{"compound": "thermal ALD of MoSi2 films on a (10-11)-oriented, Si-terminated hexagonal MoSi2 substrate by successive exposures to MoI4 and SiH4", "system": "doses: 10 Pa for 2 s then 100 Pa for 10 s, with 5 s purges", "method": "a mean-field microkinetic model on r2SCAN+rVV10//rev-vdW-DF2 (worse than guessing on published processes)", "remark": "this model missed its lab check; growth from the precursor alone may be false; saturation is unsure, as dense layers rebuild the surface; no growth of MoSi2; that may be false, as this functional puts deposition too far uphill", "net number of Mo atoms deposited per unit area per cycle at 100 °C [atoms/nm²]": 0.00, "net number of Si atoms deposited per unit area per cycle at 100 °C [atoms/nm²]": 0.00}
{"compound": "thermal ALD of Mo on Mo(111) using MoO2I2 and B2H6", "system": "doses: 10 Pa for 2 s then 100 Pa for 10 s, with 5 s purges", "method": "a mean-field microkinetic model on rev-vdW-DF2 (worse than guessing on published processes)", "remark": "this model missed its lab check; a real surface may go on oxidising; saturation is unsure, as dense layers rebuild the surface; no growth of Mo, with solid B favoured; that may be false, as this functional puts deposition too far uphill; the precursor alone deposits more if its residues can form a compound", "net number of Mo atoms deposited per unit area per cycle at 400 °C [atoms/nm²]": 0.00}